First-principles data

We ran r2SCAN with HSE06 band edges on antisite B on the N sublattice (B_N) in w-boron nitride and found that its (+2/+1) charge transition level above the VBM is 0.37 eV, its (+2/+1) charge transition level below the CBM is 6.17 eV, its (+1/0) charge transition level above the VBM is 1.45 eV, its (+1/0) charge transition level below the CBM is 5.08 eV, its (-1/-2) charge transition level above the VBM is 3.93 eV and its (-1/-2) charge transition level below the CBM is 2.60 eV.